When an inhibitor layer of CF3C2H4SH (bound by CF3C2H4SH + OH* → C3H4SF3* + H2O) on a-Al$_2$O$_3$ with an OH site density of 7.2 sites/nm² (lateral cell area 1.11 nm², 0.9 molecules per square nanometre) is calculated with r2SCAN+rVV10 (remark: one patch of a glass that a learned potential made; the slab has a lower form), the fractional coverage based on van der Waals radii is 0.29, the diameter of the largest opening between the molecules is 7.3 Å and the mean vertical distance from the surface to the molecules' topmost atoms is 2.7 Å. We ran r2SCAN+rVV10 on an inhibitor layer of hexafluoroacetylacetone (enol) (bound by Hhfac + NH2* → C5HO2F6* + NH3) on amorphous Si3N4 with 4.3 NH2 and 4.3 NH per nm² (1.16 nm² cell, 0.9 molecules per nm²) (remark: one patch of a glass that a learned potential made; the slab has a lower form) and found that its fractional coverage based on van der Waals radii is 0.35, its diameter of the largest opening between the molecules is 6.3 Å and its mean vertical distance from the surface to the molecules' topmost atoms is 3.8 Å.